Computed values

pyrope (Mg3Al2Si3O12) by LDA -> frequency of the highest optical mode at Γ with LO–TO splitting 1063 1/cm
NaCl-type KBr by r²SCAN+D3 -> frequency of the highest optical mode at Γ with LO–TO splitting 168 1/cm, zone-center LO phonon frequency 168 1/cm [experiment: zone-centre LO phonon 163 cm⁻¹ (rock-salt, single crystal, from assignment of second-order Raman spectra)]
3C-SiC by r²SCAN+D3 -> frequency of the highest optical mode at Γ with LO–TO splitting 990 1/cm, zone-center LO phonon frequency 990 1/cm [experiment: zone-centre LO phonon 120.5 meV, or 971.9 cm⁻¹ (β, 300 K)]
diamond cubic Si by r²SCAN-L (remark: the same as without the splitting, since it has no polar mode) -> frequency of the highest optical mode at Γ with LO–TO splitting 515 1/cm [experiment: zone-centre LO phonon 519 cm⁻¹ (diamond, 300 K)]
rock-salt MgS [Fm-3m] by revPBE -> frequency of the highest optical mode at Γ with LO–TO splitting 384 1/cm, zone-center LO phonon frequency 384 1/cm [experiment: zone-centre LO phonon 430 cm⁻¹ (NaCl type)]
tetragonal NdVO4 by r²SCAN+D4 -> frequency of the highest optical mode at Γ with LO–TO splitting 960 1/cm
NaNO2 [Imm2] by RPBE -> frequency of the highest optical mode at Γ with LO–TO splitting 1298 1/cm
CsCl-type TlBr [Pm-3m] by r²SCAN+D3 -> frequency of the highest optical mode at Γ with LO–TO splitting 112 1/cm, zone-center LO phonon frequency 112 1/cm [experiment: zone-centre LO phonon 101 cm⁻¹ (infrared reflectivity oscillator fit)]
spinel ZnCo2O4 by r2SCAN -> frequency of the highest optical mode at Γ with LO–TO splitting 725 1/cm
orthorhombic YFeO3 [Pnma] by PBE+D3 -> frequency of the highest optical mode at Γ with LO–TO splitting 556 1/cm
rock-salt CaS [Fm-3m] by BLYP -> frequency of the highest optical mode at Γ with LO–TO splitting 328 1/cm, zone-center LO phonon frequency 328 1/cm [experiment: zone-centre LO phonon 342 cm⁻¹]
1T-TiSe2 by RPBE (remark: it relaxed far from the starting structure; the same as without the splitting, since it is a metal in RPBE) -> frequency of the highest optical mode at Γ with LO–TO splitting 285 1/cm
Mg2Si [Fm-3m] by BLYP -> frequency of the highest optical mode at Γ with LO–TO splitting 324 1/cm, zone-center LO phonon frequency 324 1/cm [experiment: zone-centre LO phonon 350 cm⁻¹ (300 K, free-carrier Drude term subtracted, dispersive Fourier reflection spectroscopy)]
9R-BaRuO3 [R-3m] by PBE (remark: the same as without the splitting, since it is a metal in PBE) -> frequency of the highest optical mode at Γ with LO–TO splitting 615 1/cm
rock-salt NaBr [Fm-3m] by PBE0 -> frequency of the highest optical mode at Γ with LO–TO splitting 202 1/cm, zone-center LO phonon frequency 202 1/cm [experiment: zone-centre LO phonon 209 cm⁻¹ (infrared reflectivity oscillator fit)]
SiP2O7 [Pa-3] by HSE06 -> frequency of the highest optical mode at Γ with LO–TO splitting 1378 1/cm
delafossite CuGaO2 by r²SCAN+D4 -> frequency of the highest optical mode at Γ with LO–TO splitting 764 1/cm
hübnerite (MnWO4) by LDA -> frequency of the highest optical mode at Γ with LO–TO splitting 769 1/cm
Cs2SO4 [Pnma] by PBE -> frequency of the highest optical mode at Γ with LO–TO splitting 1100 1/cm
K4Nb6O17 [Pna21] by revPBE -> frequency of the highest optical mode at Γ with LO–TO splitting 886 1/cm
zinc-blende InP by RPBE -> frequency of the highest optical mode at Γ with LO–TO splitting 313 1/cm, zone-center LO phonon frequency 313 1/cm [experiment: zone-centre LO phonon 345 cm⁻¹ (zincblende)]
zinc-blende GaN [F-43m] by BLYP -> frequency of the highest optical mode at Γ with LO–TO splitting 672 1/cm, zone-center LO phonon frequency 672 1/cm [experiment: zone-centre LO phonon 740 cm⁻¹ (cubic, Raman scattering)]
T′-Nd2CuO4 by PBE (remark: the same as without the splitting, since it is a metal in PBE) -> frequency of the highest optical mode at Γ with LO–TO splitting 492 1/cm
double perovskite Cs2NaFeCl6 [Fm-3m] by PBE+D3 -> frequency of the highest optical mode at Γ with LO–TO splitting 280 1/cm